{"formula": "ThBrCl", "sg": "P21/m, no. 11", "case": "I_Br center, substituted fraction x = 1/8", "xc": "HSE06+D3(BJ)", "density of states within about 0.4 eV of the Fermi energy [states/eV per atom]": 0.319}
{"formula": "SnAg6Sb", "sg": "P4/mmm, no. 123", "case": "neutral V_Sn center, 32 atoms/cell", "xc": "GGA-PBEsol", "density of states within about 0.4 eV of the Fermi energy [states/eV per atom]": 0.292}
{"formula": "Ag2MgTeSe4", "sg": "Imma, no. 74", "case": "Cu_Mg center, substituted fraction x = 1/4", "xc": "GGA-PBEsol", "density of states within about 0.4 eV of the Fermi energy [states/eV per atom]": 0.342}
{"formula": "Ta4W2Mo3", "sg": "P-3m1", "case": "Hf substituting for Ta (next to 7 Mo, 4 Ta and 3 W), 6.25% Hf", "xc": "HSE", "density of states within about 0.4 eV of the Fermi energy [states/eV per atom]": 0.557}
{"formula": "Nb4InSiC2", "sg": "P-6m2", "case": "neutral Nb interstitial, 32-atom cell", "xc": "HSE", "density of states within about 0.4 eV of the Fermi energy [states/eV per atom]": 0.329}
{"formula": "TiWP2", "sg": "P-3m1", "case": "Mo substituting for W, 1 in 9", "xc": "r²SCAN", "density of states within about 0.4 eV of the Fermi energy [states/eV per atom]": 0.451}
{"formula": "IrLa2Ge3", "sg": "P6/mmm, no. 191", "case": "Hf_La center (next to 12 Ge), substituted fraction x = 1/8", "xc": "rev-vdW-DF2", "density of states within about 0.4 eV of the Fermi energy [states/eV per atom]": 0.409}
{"formula": "Mg2Ta2Ir3", "sg": "R-3m", "case": "neutral Ir vacancy (11-fold site), 28-atom cell", "xc": "DFT-LDA", "density of states within about 0.4 eV of the Fermi energy [states/eV per atom]": 0.479}
{"formula": "Ag2V3SbS6", "sg": "P31m, no. 157", "case": "Cl_S center (3-fold site), substituted fraction x = 1/18", "xc": "GGA-PBEsol", "density of states within about 0.4 eV of the Fermi energy [states/eV per atom]": 0.482}
{"formula": "Y8Ge5Te", "sg": "I-4, no. 82", "case": "neutral C_i center, 28 atoms/cell", "xc": "SOGGA", "density of states within about 0.4 eV of the Fermi energy [states/eV per atom]": 0.531}
{"formula": "Sc4PtAu3", "sg": "Pmmm", "case": "neutral Au-on-Sc antisite (next to 6 Au, 2 Pt and 6 Sc), 32-atom cell", "xc": "GGA-PBEsol", "density of states within about 0.4 eV of the Fermi energy [states/eV per atom]": 0.649}
{"formula": "CoZrSiGe", "sg": "R3m, no. 160", "case": "As_Si center, doped with 12.5% arsenic", "xc": "GGA-PBEsol", "density of states within about 0.4 eV of the Fermi energy [states/eV per atom]": 0.550}
{"formula": "Al2CoRu", "sg": "P4mm, no. 99", "case": "Fe_Co center (site 3 of 3), substituted fraction x = 1/12", "xc": "GGA-PBEsol", "density of states within about 0.4 eV of the Fermi energy [states/eV per atom]": 0.636}
{"formula": "Zn2RuY", "sg": "I4/mmm, no. 139", "case": "Al_Zn center, substituted fraction x = 1/16", "xc": "BLYP", "density of states within about 0.4 eV of the Fermi energy [states/eV per atom]": 0.395}
{"formula": "Li3Au4", "sg": "Immm, no. 71", "xc": "GGA-PBEsol", "density of states within about 0.4 eV of the Fermi energy [states/eV per atom]": 0.247, "VRH shear modulus G [GPa]": 33.26, "Hill Young's modulus E_H [GPa]": 87.87, "ν_VRH": 0.321, "aggregate compressional wave velocity V_P [km s⁻¹]": 3.156, "speed of sound (shear waves, polycrystal) [km s⁻¹]": 1.621}
{"formula": "Mg2B", "sg": "C2/m, no. 12", "xc": "HISS", "density of states within about 0.4 eV of the Fermi energy [states/eV per atom]": 0.243}
{"formula": "tau4-Al3FeSi2", "sg": "Pbcn, no. 60", "case": "Sb_Si center, substituted fraction x = 1/8", "xc": "HLE17", "density of states within about 0.4 eV of the Fermi energy [states/eV per atom]": 0.234}
{"formula": "Ir3Ca5O12", "sg": "P-62m, no. 189", "case": "B_O center (5-fold site), substituted fraction x = 1/24", "xc": "GGA-PBEsol", "remark": "doubtful: the average over energy may be far from the value at the Fermi level itself, and can even change the other way", "density of states within about 0.4 eV of the Fermi energy [states/eV per atom]": 0.522}
{"formula": "CuNiSrSi", "sg": "P-6m2, no. 187", "case": "neutral O_i center, 32 atoms/cell", "xc": "DFT-LDA", "density of states within about 0.4 eV of the Fermi energy [states/eV per atom]": 0.453}
{"formula": "Al5CuNi6", "sg": "C2/m, no. 12", "case": "Fe_Ni center (next to 7 Al, 1 Cu and 6 Ni), substituted fraction x = 1/12", "xc": "HSE", "density of states within about 0.4 eV of the Fermi energy [states/eV per atom]": 0.336}
{"formula": "Al3Pt4Y2Ge", "sg": "P-4m2, no. 115", "case": "neutral V_Al center (4-fold site), 30 atoms/cell", "xc": "HSE", "density of states within about 0.4 eV of the Fermi energy [states/eV per atom]": 0.368}
{"formula": "Ga4Zn3AuY2", "sg": "C222, no. 21", "xc": "r2SCAN+SOC", "density of states within about 0.4 eV of the Fermi energy [states/eV per atom]": 0.297}
{"formula": "Hf2Ge", "sg": "I4/mcm, no. 140", "case": "W_Ge center, substituted fraction x = 1/8", "xc": "rev-vdW-DF2", "density of states within about 0.4 eV of the Fermi energy [states/eV per atom]": 0.679}
{"formula": "orthorhombic NiGe", "sg": "Pnma", "xc": "r2SCAN+rVV10", "density of states within about 0.4 eV of the Fermi energy [states/eV per atom]": 0.303}
{"formula": "Mo5W11", "sg": "Pm, no. 6", "case": "neutral V_W center (site 3 of 8), 32 atoms/cell", "xc": "HISS", "density of states within about 0.4 eV of the Fermi energy [states/eV per atom]": 0.339}
{"formula": "PtAu20Cu14", "sg": "R3", "xc": "SOGGA", "density of states within about 0.4 eV of the Fermi energy [states/eV per atom]": 0.318}
{"formula": "La3GeSe2", "sg": "C2/m, no. 12", "case": "Si_Ge center, substituted fraction x = 1/5", "xc": "GGA-PBEsol", "density of states within about 0.4 eV of the Fermi energy [states/eV per atom]": 0.386}
{"formula": "InCuPtMg", "sg": "F-43m, no. 216", "case": "Ni_Cu center, substituted fraction x = 1/8", "xc": "HSE", "density of states within about 0.4 eV of the Fermi energy [states/eV per atom]": 0.272}
{"formula": "BiY3Te2", "sg": "C2/m, no. 12", "xc": "HSE", "density of states within about 0.4 eV of the Fermi energy [states/eV per atom]": 0.424}
{"formula": "NiCo5Fe2", "sg": "I4/mmm, no. 139", "xc": "r²SCAN", "remark": "doubtful: two programs disagree under PBEsol", "density of states within about 0.4 eV of the Fermi energy [states/eV per atom]": 0.718, "spin polarization ratio near the Fermi energy [%]": -64.56}
{"formula": "barium disilicide (BaSi2)", "sg": "P6/mmm, no. 191", "xc": "PBEsol+SOC", "density of states within about 0.4 eV of the Fermi energy [states/eV per atom]": 0.541}
{"formula": "SnLa6Mg", "sg": "P4/mmm, no. 123", "xc": "HSE", "density of states within about 0.4 eV of the Fermi energy [states/eV per atom]": 0.919}